Simulation summary

At the PBEsol level, Ru diffusing interstitially in monoclinic hafnium oxide (path: the lowest for long-range travel within one plane, charge +1) (remark: the supercell may bias an open shell's anisotropy; not checked against measurements) shows a lowest principal component of the activation elastic dipole tensor, transition state minus the orientation average of the ground state (positive if the crystal expands) of -0.9 eV, a second-largest eigenvalue of the migration dipole tensor P_sad − ⟨P_gs⟩, ground state averaged over its orientations, positive sign for dilation of 15.9 eV and a maximum eigenvalue of the elastic dipole difference P_saddle − ⟨P_gs⟩, with ⟨ ⟩ the average over orientations (positive = expansive) of 28.5 eV. According to PBEsol, W-vacancy-assisted migration of W-site Co in tungsten (path: the lowest for long-range travel) (remark: this method missed its lab check) has a lowest principal component of the activation elastic dipole tensor, transition state minus the orientation average of the ground state (positive if the crystal expands) of -5.9 eV, a second-largest eigenvalue of the migration dipole tensor P_sad − ⟨P_gs⟩, ground state averaged over its orientations, positive sign for dilation of 1.9 eV and a maximum eigenvalue of the elastic dipole difference P_saddle − ⟨P_gs⟩, with ⟨ ⟩ the average over orientations (positive = expansive) of 2.3 eV.